Computed values

ZnSnN2 [P3m1], temperature: 300
functional: r²SCAN
max. principal κL (300 K, BTE, r2SCAN): 8.18 W/(m K)
isotope-pure κph at T = 300 K, averaged over directions (BTE, r2SCAN): 7.75 W/(m K)
four-phonon scattering rate of heat-carrying phonons normalized to their total rate at 300 K (Boltzmann equation, r2SCAN functional): 11.0 %
κ-weighted median phonon MFP (r2SCAN, BTE, 300 K): 35.9 nm
lattice thermal conductivity κa at 300 K from r2SCAN BTE calculations: 7.37 W/(m K)
κL along b at 300 K (r2SCAN, phonon BTE): 7.37 W/(m K)

ordered Ga0.25Al0.75N [Pm]
functional: r²SCAN
max. principal κL (300 K, BTE, r2SCAN): 174.52 W/(m K)

wurtzite-derived MgGeN2
functional: r²SCAN
max. principal κL (300 K, BTE, r2SCAN): 67.66 W/(m K)

orthorhombic ZnSiN2 [Pna21]
functional: r2SCAN+rVV10
max. principal κL (300 K, BTE, r2SCAN): 63.71 W/(m K)

1T-ZrSe2 [P-3m1]
functional: r2SCAN+rVV10
max. principal κL (300 K, BTE, r2SCAN): 11.01 W/(m K)

rhombohedral Al4C3
functional: r²SCAN
max. principal κL (300 K, BTE, r2SCAN): 28.52 W/(m K)

CuMg2InS4 [Pmn21], temperature: 300
functional: r²SCAN
max. principal κL (300 K, BTE, r2SCAN): 6.90 W/(m K)
isotope-pure κph at T = 300 K, averaged over directions (BTE, r2SCAN): 6.33 W/(m K)
four-phonon scattering rate of heat-carrying phonons normalized to their total rate at 300 K (Boltzmann equation, r2SCAN functional): 14.1 %
κ-weighted median phonon MFP (r2SCAN, BTE, 300 K): 146.6 nm
lattice thermal conductivity κa at 300 K from r2SCAN BTE calculations: 6.90 W/(m K)
κL along b at 300 K (r2SCAN, phonon BTE): 5.40 W/(m K)

BeCdGe2Sb4 [I-4]
functional: r²SCAN
max. principal κL (300 K, BTE, r2SCAN): 12.79 W/(m K)

La2SiO5 [P21/c]
functional: r²SCAN
max. principal κL (300 K, BTE, r2SCAN): 3.65 W/(m K)

RbCaAs [P4/nmm]
functional: r2SCAN+rVV10
max. principal κL (300 K, BTE, r2SCAN): 2.23 W/(m K)

CaBe2As2 [P-3m1]
functional: r²SCAN
max. principal κL (300 K, BTE, r2SCAN): 31.12 W/(m K)
r2SCAN gain in phonon thermal conductivity at 300 K with all elements monoisotopic: 1.5 %

Sc2HfN3 [Immm], temperature: 300
functional: r²SCAN
remark: without scattering by electrons; metallic, and in good metals electrons carry most of the heat; the lattice part leaves out scattering by electrons, so may be too high
max. principal κL (300 K, BTE, r2SCAN): 31.35 W/(m K)
isotope-pure κph at T = 300 K, averaged over directions (BTE, r2SCAN): 25.25 W/(m K)
lattice thermal conductivity κa at 300 K from r2SCAN BTE calculations: 31.35 W/(m K)
κL along b at 300 K (r2SCAN, phonon BTE): 21.01 W/(m K)
lattice thermal conductivity along [001] at 300 K obtained by solving the BTE with r2SCAN force constants: 22.36 W/(m K)

Rb2Zn5As4 [Cmcm]
functional: r2SCAN+rVV10
max. principal κL (300 K, BTE, r2SCAN): 1.88 W/(m K)

Mg4TeSe2S [Pmn21], temperature: 300
functional: r²SCAN
max. principal κL (300 K, BTE, r2SCAN): 8.57 W/(m K)
isotope-pure κph at T = 300 K, averaged over directions (BTE, r2SCAN): 8.02 W/(m K)
proportion of the scattering of heat-conducting phonons due to four-phonon processes at 300 K with the r²SCAN meta-GGA: 9.2 %
κ-weighted median phonon MFP (r2SCAN, BTE, 300 K): 126.9 nm
lattice thermal conductivity κa at 300 K from r2SCAN BTE calculations: 7.38 W/(m K)
κL along b at 300 K (r2SCAN, phonon BTE): 7.07 W/(m K)

LiInW2O8 [C2/c]
functional: r²SCAN
max. principal κL (300 K, BTE, r2SCAN): 5.41 W/(m K)

alpha-B6O, temperature: 300
functional: r²SCAN
max. principal κL (300 K, BTE, r2SCAN): 270.53 W/(m K)
isotope-pure κph at T = 300 K, averaged over directions (BTE, r2SCAN): 284.02 W/(m K)
four-phonon scattering rate of heat-carrying phonons normalized to their total rate at 300 K (Boltzmann equation, r2SCAN functional): 1.0 %
κ-weighted median phonon MFP (r2SCAN, BTE, 300 K): 725.0 nm
lattice thermal conductivity κa at 300 K from r2SCAN BTE calculations: 270.53 W/(m K)
κL along b at 300 K (r2SCAN, phonon BTE): 270.53 W/(m K)

Ca4Al2Si2O11 [C2]
functional: r2SCAN+rVV10
max. principal κL (300 K, BTE, r2SCAN): 4.06 W/(m K)
isotope effect P = κ_pure/κ_nat − 1 on the lattice thermal conductivity at 300 K in vdW-corrected r2SCAN: 0.26 %

LiCd2InTe4 [I-42m]
functional: r2SCAN+rVV10
max. principal κL (300 K, BTE, r2SCAN): 3.66 W/(m K)

Cu3GaTe4 [I-42m], temperature: 300
functional: r2SCAN+rVV10
remark: without scattering by electrons; metallic, and in good metals electrons carry most of the heat; the lattice part leaves out scattering by electrons, so may be too high
max. principal κL (300 K, BTE, r2SCAN): 12.80 W/(m K)
isotope-pure κph at T = 300 K, averaged over directions (BTE, r2SCAN): 12.90 W/(m K)
lattice thermal conductivity κa at 300 K from r2SCAN BTE calculations: 12.80 W/(m K)
κL along b at 300 K (r2SCAN, phonon BTE): 12.80 W/(m K)
lattice thermal conductivity along [001] at 300 K obtained by solving the BTE with r2SCAN force constants: 12.34 W/(m K)

ZnBeSe2 [I-42d]
functional: r²SCAN
max. principal κL (300 K, BTE, r2SCAN): 18.15 W/(m K)

La3Sc5O12 [Ia-3d]
functional: r²SCAN
max. principal κL (300 K, BTE, r2SCAN): 3.78 W/(m K)

otavite (CdCO3)
functional: r²SCAN
max. principal κL (300 K, BTE, r2SCAN): 4.48 W/(m K)

SrMg2Sb2 [P-3m1]
functional: r²SCAN
max. principal κL (300 K, BTE, r2SCAN): 7.80 W/(m K)

ZnHfN2 [P3m1]
functional: r²SCAN
max. principal κL (300 K, BTE, r2SCAN): 9.46 W/(m K)